Simulation summary

Task: estimate the PBEsol on HSE06 geometries result for Mg-site Na next to Mg-site B (NaMg–BMg) in magnesium oxide (MgO) (Fm-3m) (charge +1, spin 1/2, about C1 symmetry, nucleus: Mg with 6 O at 2.05 to 2.15 Å, 2.15 Å from the atom with the most spin).
Answer: magnesium-25 quadrupole coupling constant eQV_zz/h 2.36 MHz and N↑ − N↓ in the atom's Voronoi cell -0.003 electrons